Compound, Space group, Case, Theory, Remark, Volume [Å³/atom]
FeCuZn6, P4/mmm, -, SevenNet-0 (machine-learned potential), not the ground state, 14
Pb2CdSnTe4, R3m, uniaxially strained by +2% along [0001], SevenNet-l3i5 (machine-learned potential), -, 33